trigonal GaAlP2 [P3m1]
functional: DFT-PBEsol
remark: doubtful: it includes the strain energy of another functional's geometry
enthalpy of formation: -0.47 eV/atom

tetragonal Ni2FeMn [P4/mmm], (110) facet, 5.6 Å thin film
functional: DFT-PBE
DOS within ~0.2 eV of EF: 0.867 states/eV per atom
spin polarization around the Fermi energy: -53.48 %
max. atomic spin moment ms: 3.890 μB

wurtzite aluminium phosphide
functional: PET-OMat-S (machine-learned potential)
mean atomic volume: 20.9 Å³/atom

hexagonal TiCuNa2S4 [P-6m2]
functional: DFT-PBEsol
unit-cell parameter a: 4.002 angstrom
unit-cell parameter c: 11.73 angstrom

aluminium nitride, (10-10) facet, 13.5 Å thin film
functional: PW91
remark: doubtful: it includes the strain energy of another functional's geometry
surface formation energy: 2.19 J m-2

hexagonal AlTa [P-6m2], (11-20) facet, 8.8 Å thin film
functional: WC
DOS within ~0.2 eV of EF: 0.747 states/eV per atom

Sn2GeSiO8 [Pm]
functional: SevenNet-0 (machine-learned potential)
mean atomic volume: 10.7 Å³/atom

w-boron nitride, (11-20) facet, 5.1 Å thin film
functional: HSE06@PBE
IP: 7.47 eV

cubic AlB3P4 [P-43m]
functional: MACE-MPA-0 (machine-learned potential)
ΔH_mix relative to AlP (F-43m) and BP (F-43m): 244.7 meV/atom

V2CO2 [I-4m2], sheet, 2 layers
functional: PBE+D3(BJ)
work function Φ: 5.32 eV

monoclinic Ga6AsSb5 [Pm], v_Sb^{0} (site 4 of 5), 24-atom cell, μi = μi(pure element)
functional: DFT-PBEsol
formation enthalpy: 2.39 eV

TiP-type hafnium monophosphide [P63/mmc], Se_P (site 2 of 2), sublattice concentration 1/16
functional: DFT-PBEsol
DOS within ~0.4 eV of EF: 0.297 states/eV per atom